Calculated properties

orthorhombic Br2 Cl4 Sn3 [#38] by optB86b-vdW => calculated band gap 2.6 eV